Within transition-state theory on HSE06-D3(BJ)//r2SCAN+rVV10, the reaction OH* + PhSH → SPh* + H2O (PhSH = benzenethiol) on amorphous HfO2 with 6.7 OH per 100 Å² of surface (1.19 nm² supercell, gas pressure 10 Pa) (remark: r2SCAN+rVV10 missed its lab check on sticking probabilities; an approximate top, which may be no true saddle; one patch of a glass that a learned potential made; with estimated vibrations) is found to have a log k (base 10, k in s⁻¹) for the surface reaction from the adsorbed state at 250 °C of 11.9.
Within RPBE on rescaled r2SCAN geometries, a substrate-free layer, 1.05 nm thick, parallel to the (110) plane of RhAl (rhodium aluminide) (Pm-3m) (5 layers of atoms, upper face decorated with ordered nitrogen adatoms (8 nm⁻²), J ∥ [1-10], T = 300 K) (remark: not checked against measurements; functionals differ widely on its moments) is found to have a ballistic conductance per unit width of 5.38 G₀/nm, a G_ballistic/A of 0.391 ×10¹⁵ S/m², a ballistic G/A as a fraction of the bulk value of 0.932, an electrical conductivity normalized to the bulk value for the same constant relaxation time of 0.602 and a G_bal/G_bal,clean along the same crystal direction of 1.02.
Within r2SCAN+rVV10, tricarbonyl(cycloheptatriene)molybdenum adsorbed on amorphous TiO2 with 4.1 OH per 100 Å² of surface (simulation cell cross-section 1.46 nm²) (remark: one patch of a glass that a learned potential made) is found to have a d(O_ads–Ti_surf), shortest of 2.25 Å and a q_Bader of the adsorbed molecule of 0.03 e.
H interstitial in amorphous In-Ga-Zn-O (In:Ga:Zn = 3:2:1) (174-atom supercell, sample 8) was studied in r2SCAN + transition-state theory (remark: a learned potential made the glass; the activation energy is too high, to judge by measurements), where its lg(D / cm² s⁻¹) at 100 °C for q = +1 equals -15.8, its lg(D / cm² s⁻¹) at 200 °C for q = +1 equals -12.7, its lg(D / cm² s⁻¹) at 300 °C for q = +1 equals -10.8 and its lg(D / cm² s⁻¹) at 400 °C for q = +1 equals -9.5.
the aqueous cleavage of the Si-H bond of Si(SiH3)(CH3)(OH)-H (a cluster model of silicon with carbon) by HF2⁻ (explicit solvation by 3 further H2O, 1 mol dm⁻³ etchant, by an associative mechanism) was studied in DLPNO-CCSD(T)/CBS//B3LYP-D4 plus ωB97M-V/SMD solvation (remark: this method missed its lab check), where its maximum Gibbs energy rise from the reactants or any minimum to a later transition state at 25 °C equals 66.1 kJ/mol and its log10 of the per-bond transition state theory rate in s⁻¹ at 25 °C in 1 M etchant equals 1.2.
Within r2SCAN+rVV10, a (0001)-cut slab of B4 (wurtzite, P63mc) GaN with 2 cationic layers and vacuum on both sides (bare, faces named by its polarization as cut) (remark: not checked against measurements; the film left that phase as it relaxed, and what it became depends on the search) is found to have an effective coordination number in cation layer 1, counted from the positively polarized surface of 3.0 and an effective coordination number in cation layer 2, counted from the positively polarized surface of 3.0.
A missing Si atom in β-silicon nitride (charge -3, spin 1/2, about Cs symmetry, nucleus: Si with 4 N at 1.65 to 1.78 Å, part of the defect, 1.65 Å from the atom with the most spin) was studied in PBEsol on HSE06 geometries (remark: the isotropic part lacks core polarization), where its ²⁹Si a_iso equals 22.1 MHz and its axial component b of the ²⁹Si hyperfine tensor (A∥ = a + 2b) equals -1.94 MHz.
The mean line of the regular O atoms 3 to 5.5 Å from the metal in the amorphous HfO2 in a stack of a-HfO2 with W(110) top and bottom electrodes was studied in r2SCAN ΔSCF (remark: one small model of the interface; the stack has a lower, rebuilt form; the oxide's binding energies are probably too high), where its Fermi-level-referenced O 1s binding energy (calibrated with one measured line) equals 530.76 eV.
Within RPBE, Cl substituting for Si at the metastable form of the coincidence interface of C54 TiSi2(001) with N-terminated wurtzite AlN(000-1) (one solute atom in 0.79 nm², cells matched 4:9 at the surfaces, in-plane twist 0.1°, AlN strains 2.5% and 1.9%, abc setting ordered shortest to longest) (remark: the same calculation in r2SCAN missed its lab check; an idealized interface, with no sites tried inside the AlN; the clean interface may be only metastable; the conductor would break within itself first; includes a transfer of charge that parted faces wouldn't have) is found to have a Rice-Wang strengthening energy per solute atom (positive = strengthening, negative = embrittling), solute remaining on the AlN surface of 0.13 eV.
A Cl atom (bonded to Si, and to Al of the surface; one of 2 alike) of intact adsorbed Si2Cl6 on bare α-Al2O3(0001) (coverage 0.73 per nm²) was studied in r2SCAN ΔSCF on r2SCAN+rVV10 geometries (remark: its lab check passed, but had no case like this; at best metastable, as a reacted form is lower), where its Cl 2p3/2 BE (vs. E_vac of the adsorbate-free surface, one-point calibration to experiment) equals 206.62 eV.
An In atom (neighbours O at 2.06, 2.11, 2.15, 2.21, 2.21 and 2.57 Å; nearest metal In at 3.20 Å; 2.77 Å from the defect) at interstitial H (charge +1; as a hydroxyl; nearest metals In at 2.6 Å, In at 2.6 Å, In at 2.8 Å, In at 2.8 Å and In at 3.5 Å) in amorphous In2O3 was studied in r2SCAN ΔSCF (remark: not checked against measurements; a learned potential made the glass; without the cell's charged background, about 0.2 eV higher per unit of positive charge), where its EB(In 3d) − ⟨EB(In 3d, defect-free film)⟩ equals 0.07 eV.
Within LAK on r2SCAN geometries, an O atom (neighbours Ga at 1.81 Å (which has 4 O), Ga at 1.86 Å (3 O), Zn at 1.98 Å (5 O); 2.92 Å from the defect) at an O vacancy (charge +1; the missing O was bonded to 2 Ga and 2 Zn; nearest metals Ga at 1.8 Å, Zn at 2.1 Å, Ga at 2.4 Å, Zn at 2.5 Å and Ga at 3.4 Å) in amorphous Ga-Zn oxide (Ga:Zn = 2:1) (remark: not checked against measurements; a learned potential made the glass; this form is never the stable one in HSE06) is found to have an A_iso(¹⁷O) of -53.4 MHz, a principal ¹⁷O hyperfine coupling constant of smallest magnitude of -43.1 MHz, a principal ¹⁷O HFCC (middle in magnitude) of -43.6 MHz and a principal ¹⁷O HFCC (largest in magnitude) of -73.6 MHz.
An O atom (bonded to 2 In and 1 Zn; to 3 In and 1 Zn without the defect; 2.68 Å from the defect) at interstitial H (charge -1; as a hydroxyl; nearest metals Zn at 2.5 Å, In at 2.6 Å, In at 2.6 Å, In at 3.0 Å and In at 3.3 Å) in amorphous In-Ga-Zn oxide (In:Ga:Zn = 10:1:1) was studied in r2SCAN meta-GGA (remark: such values missed their lab check; a learned potential made the glass; it may ionize in a larger cell; metals trap two of the electrons, and in HSE06 such forms are almost never as stable as charge +1), where its ¹⁷O quadrupolar coupling constant C_Q equals 3.02 MHz and its EFG asymmetry parameter η equals 0.57.
surface decomposition of C2H5* to CH3CH* + H* on the Si termination of Mo5Si3(110) was studied in RPBE//rev-vdW-DF2 (remark: not checked against measurements), where its reaction energy at infinite separation of the adsorbed species equals 0.00 eV.
Within harmonic transition-state theory on optB88-vdW//rev-vdW-DF2, the reaction cyclo[CH(SiH2)CHCHCHCH]* → (Cp)* + SiH2* on Si-terminated TaSi2(10-12) (remark: the same calculation in rev-vdW-DF2 missed its lab check on barriers) is found to have a log10 k_fwd (s⁻¹) at 200 °C of 3.7, a log10 k_fwd (s⁻¹) at 300 °C of 5.5, a log10 k_fwd (s⁻¹) at 400 °C of 6.8 and a common logarithm of the rate constant of the back reaction in s⁻¹ per site, at 300 °C and unit coverages of 7.5.
a freestanding Hf0.5Zr0.5O2 membrane with (112) faces and 8 cation layers, derived from the tetragonal P42/nmc polymorph (Miller indices referred to a 3.6 × 3.6 × 5.2 Å cell, alternating Hf and Zr planes, 1 HF adsorbed per 37 Å² cell on each surface) was studied in one-shot HSE06 on r2SCAN+rVV10 orbitals and geometries (remark: not checked against measurements; it may have no barrier to the lower form; only metastable), where its surface energy γ (mean of both faces, relative to the crystal and free HF at 0 K) equals 0.34 J/m^2 and its relative energy ΔE taking the bulk m-phase (P21/c) and isolated HF at 0 K as zero equals 224.2 meV per cation.
star-C4 adsorbed on Al-terminated RuAl(100) (star-C4: three bare carbon atoms around a fourth) was studied in r2SCAN+rVV10//rev-vdW-DF2 (remark: the same calculation in rev-vdW-DF2 missed its lab check; some starts fell apart, so it may be short-lived), where its formation energy relative to CH4(g) and H2(g) equals 11.06 eV.
The reaction Si-Si + NH3 → Si-NH2 + H-Si of one molecule with one Si-Si bond in a-SiC:H (42 at.% H, Si40C44H60) (breaking one 2.47 Å bond picked to give a low-energy transition state, where the target Si bonds to 3 C and 1 Si and the outgoing Si to 3 C and 1 Si, making angles of 101°, 110° and 119° with the bond being broken) was studied in rev-vdW-DF2 on r2SCAN+rVV10 geometries (remark: not checked against measurements; the glass is a bond-switching model), where its energy of the pre-reaction complex relative to the gas-phase molecule and the bare glass equals 0.84 eV.
Within PW6B95-D3(BJ) on a saddle from the learned potential OrbMol-v2, the gas-phase addition of CH3OH to MoO2I2 to form Mo(OHCH2O)(OH)I2 (remark: not checked against measurements; DFT didn't confirm this saddle) is found to have an electronic energy of the singlet transition state relative to the separated reactants of 238.9 kJ/mol.
an isolated pair of neutral N and P atoms (lowest electronic state found, head-on collision, by centre-of-mass energy) was studied in scalar-relativistic MP2 (remark: not checked against measurements), where its closest-approach distance at 1000 eV equals 0.3117 Å and its closest-approach distance at 3000 eV equals 0.1813 Å.
electron-impact cracking of RhH(CO)3 gas to RhH(CO)2⁺ + CO + 2e⁻ was studied in r2SCAN-D4//ωB97X-D3(BJ) (remark: not checked against measurements), where its thermochemical threshold at 0 K equals 9.94 eV.
The (100) facet of CuAl (C2/m) (outer planes as cut: Al/Al/Cu/AlCu at depths of 0.0/0.3/0.5/1.5 Å, axes: 12.1 × 4.1 × 6.9 Å) was studied in RPBE//rev-vdW-DF2 (remark: not checked against measurements), where its surface energy γ (at mid-range chemical potentials) equals 1.36 J/m^2.
Within r2SCAN meta-GGA, an O atom (bonded to 2 Ga and 2 Zn; 2.78 Å from the defect) at an O vacancy holding two H (charge +2; as one H on metal and a hydroxyl; the missing O was bonded to 2 Ga and 1 Zn; nearest metals Ga at 1.8 Å, Ga at 1.9 Å, Zn at 2.3 Å, Zn at 2.7 Å and Zn at 3.6 Å) in amorphous gallium-zinc oxide (1:2 Ga:Zn) (remark: not checked against measurements; a learned potential made the glass; without the cell's charged background, about 0.2 eV higher per unit of positive charge; with the core hole its sign may differ) is found to have an initial-state O 1s binding energy relative to the average for oxygen in the defect-free film of 0.29 eV and an initial-state ΔBE(O 1s) vs. the same atom without the defect of 0.28 eV.
gaseous Ga(NiPr2)3 was studied in PBE0-D3(BJ), where its molecular dipole moment equals 0.12 D, its HOMO eigenvalue equals -5.58 eV, its calculated E_LUMO − E_HOMO equals 5.35 eV, its zero-point energy (ZPE) equals 1535.8 kJ/mol, its standard molar entropy at 298 K equals 779 J/(mol K) and its harmonic wavenumber of the most intense infrared absorption equals 1230 cm^-1.